Ca2Ru7O18 [P-1]
functional: PBEsol+U
optical dielectric constant: 13.8
ionic dielectric constant: 17.6
RI: 3.71
birefringence: 0.309
reflectance R (hν < Eg): 0.331
electronic polarizability volume: 59.7 Å³ per formula unit

trigonal Ba3 N2 O12 Si6 [P3̄]
functional: DFT-r2SCAN
heat capacity per unit mass at 300 K: 0.475 J/g·K

monoclinic Ce1 S6 Sb2 Tl2 [C2/m]
functional: r2SCAN+rVV10
remark: has imaginary modes
most negative phonon frequency: -48 1/cm
largest phonon frequency in the Brillouin zone: 287 1/cm
frequency of the uppermost LO branch as q → 0: 286 1/cm

CoTe2 [P-3m1]
functional: PBEsol + SOC
Drude plasma frequency: 4.5 eV
root-mean-square Fermi velocity: 0.59 ×10⁶ m/s
N_↑(EF) + N_↓(EF): 0.48 per eV per atom
electron–phonon mass-enhancement parameter λ: 0.47
electron–phonon transport coupling constant λtr: 0.44
phonon energy at 50% of the integrated transport EPC strength λtr: 12 meV